Calculated properties

Within PBEsol ΔSCF on r2SCAN+rVV10 geometries, a surface Zr atom (bonded to 5 O, and to F of the adsorbate; 1.4 Å below the adsorbate-free surface's top heavy atom) beside reacted XeF2 (split into Xe (on Zr) and 2 × F (on Zr)) on bare (-111) surface of monoclinic ZrO2 (areal coverage of 0.75 per square nanometer) (remark: its lab check passed, but had no case like this; other products may be lower; less sure for a transition metal in a compound) is found to have a Zr 3d5/2 core-level shift with respect to the substrate line of 0.09 eV.